ωB97X-D3(BJ) gives the encounter complex of HfI₄ and HN(CH₃)₂ in the gas-phase protolysis yielding Hf(N(CH₃)₂)I3 and HI (spin singlet) a H-I distance (bond that the reaction forms) of 3.24 Å and a H-I Mayer bond order (bond that the reaction forms) of 0.00.